Simulation summary

Crystal & Space group & Theory & Result & experiment \\
\hline
tetragonal CdInGaTe$_4$ & I-4, #82 & HSE06+D3 & mean atomic volume 31.7 Å³/atom & - \\
monoclinic ordered W$_{0.6}$Mo$_{0.4}$Cl$_3$ & C2/m, #12 & r2SCAN+U+rVV10 & enthalpy of formation -1.15 eV/atom & - \\
beta-Sn & I4$_1$/amd, #141 & DFT (r2SCAN) & volumetric mass density 7.15 g/cm³; cohesive energy 3.13 eV/atom; density of states at the Fermi level 0.44 per eV per atom & density 7298 kg/m³ (white, 293 K), cohesive energy 3.12 eV per atom (sublimation energy) \\
ThNiSn & F-43m & hybrid DFT (HSE06) & theoretical band gap E$_g$ 0.56 eV & - \\
trigonal TiSiO$_4$ & P3$_1$21, #152 & r2SCAN+U & mean atomic volume 15.4 Å³/atom & - \\
BiIrS & P213 & r2SCAN+D3 & magnetic moment per atom 0.00 μB/atom & - \\
rhombohedral ZrTiNi$_2$Sn$_2$ & R3m, #160 & DFT (r2SCAN) & theoretical band gap E$_g$ 0.57 eV & - \\
LiMn2Ga2As4 & C2 & DFT (r2SCAN) & mean atomic volume 21.6 Å³/atom & - \\